First-principles data

| Compound | Symmetry | Functional | K_0 [GPa] |
|---|---|---|---|
| Co₁₃Mn₈Sb₈ | F-43m | r2SCAN meta-GGA | 149 |
| lithium niobite (LiNbO₂) | - | r2SCAN meta-GGA | 169 |
| BeScAlO4 | Pnma | r2SCAN meta-GGA | 204 |
| Na2Li7Mg3Au6In3Sn3 | P3m1 | r2SCAN+rVV10 | 64 |